Crystal & Case & Functional & Remark & DOS at the Fermi level in cation layer 1 [per eV per cation] & DOS at the Fermi level in cation layer 2 [per eV per cation] & DOS at the Fermi level in cation layer 3 [per eV per cation] & DOS at the Fermi level in cation layer 4 [per eV per cation] & DOS at the Fermi level in cation layer 5 [per eV per cation] & DOS at the Fermi level in cation layer 6 [per eV per cation] \\
\hline
CoAl(110)/FE-HfO$_2$(001) (Pca2_1)/CoAl(110) junction at zero bias (short circuit) & 8 cation layers thick, CsCl-type CoAl strained to match the film, single domain with abrupt interfaces, polarization relative to cubic fluorite, layers numbered along the polarization direction & r2SCAN+rVV10 & not checked against measurements; the electrode is strained by up to 7.3% & 0.029 & 0.0018 & 8.5e-05 & 7.7e-06 & 3.1e-05 & 0.00043 \\
RhAl(110)/FE-Hf$_{0.5}$Zr$_{0.5}$O$_2$(001) (Pca2_1)/RhAl(110) junction at zero bias (short circuit) & 8 cation planes thick, ordered alloy, CsCl-type RhAl strained to fit the film, abrupt single-domain model, polarization counted from cubic fluorite, polarized from bottom to top, with one O moved from the film's outermost layer into the electrode at the bottom interface, one per 79 Å², neutral cell, planes counted from the interface that the polarization points away from & r2SCAN+rVV10 & not checked against measurements; an electrode reconstructed & 0.037 & 0.0015 & 0.00014 & 1.3e-05 & 3e-05 & 0.00035 \\
zero-bias MIM junction of FE Hf$_{0.5}$Zr$_{0.5}$O$_2$(001) (Pca2_1) with Mo(110) on both sides & 8 cation planes thick, ordered alloy, bcc Mo strained to fit the film, abrupt single-domain model, polarization counted from cubic fluorite, with 1/2 H added for each outermost cation at its top interface, polarized away from the top interface, planes counted from the interface that the polarization points away from & r2SCAN+rVV10 & not checked against measurements & 0.098 & 0.0066 & 0.00034 & 2.9e-05 & 5.2e-05 & 0.00070 \\
polar tetragonal (P4mm) PbTiO$_3$(001) slab between the (001) faces of two short-circuited platinum electrodes & 17 cation planes thick, ending in PbO, fcc Pt strained to fit the film, abrupt single-domain model, with La in place of all the outermost cations at its top interface, polarized toward the top interface, planes counted from the interface that the polarization points away from & r2SCAN+rVV10 & not checked against measurements & 0.13 & 0.049 & 0.0057 & 0.0037 & 0.00014 & 0.00024 \\
a shorted capacitor of tetragonal (P4mm) PbTiO3 (001) between Pd(001) electrodes & 17 cation planes thick, ending in TiO2, fcc Pd strained to fit the film, abrupt single-domain model, planes counted from the interface that the polarization points away from & r2SCAN+rVV10 & not checked against measurements & 0.066 & 0.0049 & 0.0023 & 0.00019 & 7.5e-05 & 9.6e-06 \\
w-AlN(0001) capacitor (Pt(111) electrodes, shorted, V = 0) & 6 cation layers thick, fcc Pt strained to match the film, abrupt interfaces, single domain, layers numbered along the polarization direction & r2SCAN+rVV10 & not checked against measurements; an electrode reconstructed & 0.0064 & 0.0013 & 0.00023 & 0.00052 & 0.0047 & 0.011 \\
zero-bias MIM junction of FE Hf$_{0.5}$Zr$_{0.5}$O$_2$(001) (Pca2_1) with W(110) on both sides & 8 cation planes thick, ordered alloy, bcc W strained to fit the film, abrupt single-domain model, polarization counted from cubic fluorite, with 1/2 F added for each outermost cation at its top interface, polarized toward the top interface, planes counted from the interface that the polarization points away from & r2SCAN+rVV10 & not checked against measurements & 0.10 & 0.0051 & 0.00027 & 2.1e-05 & 3e-05 & 0.00033 \\
a shorted capacitor of wurtzite GaN (0001) between Ir(111) electrodes & 8 cation planes thick, fcc Ir strained to fit the film, abrupt single-domain model, planes counted from the interface that the polarization points away from & r2SCAN+rVV10 & not checked against measurements & 0.038 & 0.0036 & 0.00056 & 0.00018 & 0.00050 & 0.0029 \\